SrCuTaS$_4$ [P2$_1$/m, No. 11], p-type carriers | r2SCAN+SOC | maximum S²σ/τ at room temperature 8.7 ×10¹⁰ W/(m K² s) | maximum S²σ/τ at 600 K 22 ×10¹⁰ W/(m K² s) | maximum S²σ/τ at 900 K 29 ×10¹⁰ W/(m K² s)
ScTaS$_4$ [P2/m, No. 10], conduction-band electrons | r2SCAN+SOC (remark: The undoped crystal's own electrons and holes change the coefficient by 10 μV/K or more up to 10¹⁹ per cm³ at 600 K and up to 10²⁰ at 900 K, and the second set's often at heavier doping and lower temperature too. Those values hang on the gap, and on giving electrons and holes the same relaxation time. r2SCAN usually makes a gap too narrow. HSE06 gives these bands a gap of 0.70 eV) | maximum S²σ/τ at room temperature 23 ×10¹⁰ W/(m K² s) | maximum S²σ/τ at 600 K 46 ×10¹⁰ W/(m K² s) | maximum S²σ/τ at 900 K 58 ×10¹⁰ W/(m K² s)
BaCa$_2$V$_2$O$_8$ [R$\bar{3}$, No. 148], conduction-band electrons | r2SCAN+SOC (remark: The electrons are so heavy that they may hop rather than move in bands, which the calculation assumes) | maximum S²σ/τ at room temperature 11 ×10¹⁰ W/(m K² s) | maximum S²σ/τ at 600 K 10 ×10¹⁰ W/(m K² s) | maximum S²σ/τ at 900 K 9.2 ×10¹⁰ W/(m K² s)
BaAg$_2$TiF$_8$ [P2/m, No. 10], conduction-band electrons | HSE06+SOC (remark: The electrons are so heavy that they may hop rather than move in bands, which the calculation assumes) | maximum S²σ/τ at room temperature 4.8 ×10¹⁰ W/(m K² s) | maximum S²σ/τ at 600 K 5.6 ×10¹⁰ W/(m K² s) | maximum S²σ/τ at 900 K 4.9 ×10¹⁰ W/(m K² s)